Simulation summary

With r2SCAN+rVV10, we obtain for rhombohedral Pb4SnSTe4 (R-3m, #166) (+1% equibiaxial strain in (10-10)) a volume per atom of 32.3 Å³/atom.

Calculations on tetragonal NbRuSi (P4/nmm, #129) with r2SCAN yield a volumetric mass density of 8.084 g/cm³, an average nearest-neighbor distance of 2.539 Å, a cell parameter a of 3.791 Å, a unit cell dimension c of 6.347 Å and a mean bond length between the Ru site and its 12 nearest neighbours of 2.657 Å.

With PBEsol, we obtain for tetragonal TaTiNi2Ge4 (P4mm, #99) (at 10 GPa) a near-Fermi-level density of states (DOS, window half-width ≈ 0.2 eV) of 0.721 states/eV per atom, an electron spin polarization in an energy window around EF of -0.45 % and a maximum atom-resolved spin moment of 0.140 μ_B.

Calculations on Ga3InNAs3 (Pmm2) with BLYP yield a theoretical Eg of 0.00 eV.

With r2SCAN, we obtain for tetragonal Ba2SrNa (P4mm, #99) a volumetric mass density of 2.762 g/cm³, an average nearest-neighbor distance of 4.079 Å, a cell parameter a of 4.612 Å, a unit cell dimension c of 10.89 Å and a mean bond length between the Na site and its 14 nearest neighbours of 4.375 Å.

Calculations on monoclinic Ba4TlIn3Sb4 (Cm, #8) with HSE06 yield a theoretical Eg of 0.54 eV.

With MACE-MPA-0 (machine-learned potential), we obtain for tetragonal Mo2RuNi (I4/mmm, #139) a ΘD (elastic) of 427.9 K.

With SCAN, we obtain for rhombohedral MgIn2HfO6 (R3, #146) (-3% [11-20] uniaxial strain) a theoretical Eg of 3.21 eV.

Calculations on tetragonal Mg4AuAl (I422, #97) with PET-OMAD-S (machine-learned potential) yield a B0 of 56 GPa.

With PBEsol, we obtain for tetragonal Zr4NiSn (I422, #97) a lowest ω_opt(Γ) (< 0 if imaginary) of 21.06 cm⁻¹, a ρab (phonon-limited, 300 K) of 220.8 micro-ohm cm, a phonon-limited electrical resistivity ρc at 300 K of 78.71 micro-ohm cm, an electron-phonon coupling constant λ of 0.907 and an electron mean free path at 300 K of 1.586 nm.

Calculations on rhombohedral Mg2CoZn3 (R-3m, #166) with PET-OMat-S (machine-learned potential) yield a G_Hill of 44.91 GPa, an E_Hill of 113.2 GPa, a C11 of 134.8 GPa, a C12 of 54.02 GPa, a C13 of 44.06 GPa and a C33 of 157.5 GPa.

Calculations on KVOBr3Cl (P1) (-0.75% biaxial strain in the (001) plane) with r2SCAN yield a lattice parameter b of 6.684 Å, a unit cell dimension c of 7.302 Å, a volumetric mass density of 3.394 g/cm³, an average nearest-neighbor distance of 2.279 Å, a minimum first-shell coordination distance d_min of Br of 2.426 Å and a longest Br bond length in the first coordination shell of 2.461 Å.

With PBEsol, we obtain for NaLiCdO2 (C2/m) a ΔHf of -1.37 eV per atom.

Calculations on tetragonal BaNiSn3 (I4mm, #107) (-1% equibiaxial strain in (001)) with PBEsol yield a volume per atom of 24.5 Å³/atom.

With r2SCAN, we obtain for YAgSe2 (C2/m) a volume per atom of 26.2 Å³/atom.

Calculations on hexagonal ScZn2 (P-62m, #189) with r2SCAN yield a ρab (phonon-limited, 300 K) of 51.72 micro-ohm cm, a phonon-limited electrical resistivity ρc at 300 K of 18.30 micro-ohm cm, an electron-phonon coupling constant λ of 0.335 and an electron mean free path at 300 K of 6.229 nm.

With PBEsol, we obtain for orthorhombic Rb2PdTe2 (Immm, #71) (remark: doubtful: two programs disagree under PBEsol) a ΔHf of -0.79 eV per atom.

With PET-OMat-S+D3(BJ) (machine-learned potential), we obtain for C (Fd-3m) (+3% biaxial strain in the (110) plane, other dimensions held) an E_strained − E_unstrained of 36.20 meV atom⁻¹ and an average in-plane normal stress (+ tensile, − compressive) of 32.25 GPa.

Calculations on Ta2TiNi (P4mm) with mBEEF yield a near-Fermi-level density of states (DOS, window half-width ≈ 0.2 eV) of 0.865 states/eV per atom and a mean Fermi speed of 2.119 10⁵ m/s.

With r2SCAN+rVV10, we obtain for rhombohedral MgCd3Pd6Si2 (R3m, #160) a near-Fermi-level density of states (DOS, window half-width ≈ 0.4 eV) of 0.265 states/eV per atom.

Calculations on K3Ga3S3Te2Se (P31m) (on the lattice of Tl3Ga3S3Te2Se) with LDA (remark: doubtful: a control may not isolate what it is meant to, or may not be quite as described) yield a theoretical Eg of 0.21 eV.

Calculations on triclinic Cu4Zn2Si2Se5S3 (P1, #1) (shear strain of +6.75% between the [001] and [100] directions) with CHGNet 0.3.0 (machine-learned potential) yield an E_strained − E_unstrained of 2.451 meV atom⁻¹ and a shear stress component of 0.566 GPa.

Calculations on CoBi2O6 (P-31m) (+2.4% uniaxial strain along [0001]) with PBEsol+DMFT yield a maximum dynamically screened moment of a d shell in the paramagnetic state of 2.834 μ_B and a max. instantaneous d moment of 2.873 μ_B.

With r2SCAN, we obtain for Hf4Au4InGa3 (P-43m) a volume per atom of 20.6 Å³/atom.

Calculations on cubic Rb2MgCdF6 (Fm-3m, #225) (+1.5% equibiaxial strain in (001)) with r2SCAN yield an E_strained − E_unstrained of 2.923 meV atom⁻¹ and an average in-plane normal stress (+ tensile, − compressive) of 2.006 GPa.

With r2SCAN, we obtain for trigonal Al6P5As (P3m1, #156) (at 1 GPa) a volume per atom of 20.6 Å³/atom.

With HSEsol, we obtain for cubic InAuSn (F-43m, #216) (cell parameters taken from InNiSn) a near-Fermi-level density of states (DOS, window half-width ≈ 0.2 eV) of 0.196 states/eV per atom and a mean Fermi speed of 12.90 10⁵ m/s.

With HSE06, we obtain for rhombohedral BaCa3Ge8 (R32, #155) (cell parameters taken from BaCa3Si8) a theoretical Eg of 0.00 eV.

Calculations on monoclinic TlLiMg3O4 (Cm, #8) with MACE-MPA-0 (machine-learned potential) yield a volume per atom of 13.1 Å³/atom.

Calculations on tetragonal CuAgZnSiSe4 (I-4, #82) with r2SCAN yield a lowest ω_opt(Γ) (< 0 if imaginary) of 47.25 cm⁻¹.

Calculations on tetragonal SnGe7 (I-42m, #121) with vdW-DF3-opt2 yield a volume per atom of 20.1 Å³/atom.

Calculations on Al4PN3 (P-43m) with LAK yield a conduction-band effective mass of 0.22 mₑ.